First-principles data

r2SCAN on r2SCAN+rVV10 geometries run on freestanding (112)-oriented tetragonal Hf0.5Zr0.5O2 (P42/nmc) thin film with a thickness of 5 cation layers, hkl relative to a 3.6 Å × 3.6 Å × 5.2 Å cell, alternating Hf and Zr cation planes, unpassivated (remark: not checked against measurements) finished: energy of the crystal that it was cut from relative to the bulk monoclinic (P21/c) phase = 114.1 meV per cation
one-shot HSE06 on r2SCAN+rVV10 orbitals and geometries run on a free-standing (111) film of 5 cation layers cut from cubic (Fm-3m) HfO2, bare, held to its symmetry (remark: not checked against measurements) finished: energy of the crystal that it was cut from relative to the bulk monoclinic (P21/c) phase = 238.1 meV per cation
one-shot HSE06 on r2SCAN+rVV10 orbitals and geometries run on a free-standing (111) film of 5 cation layers cut from polar orthorhombic (Pca21) ZrO2, polar axis c, with 3 NH3 taken up on each face per 46 Å² cell (remark: not checked against measurements) finished: energy of the crystal that it was cut from relative to the bulk monoclinic (P21/c) phase = 62.4 meV per cation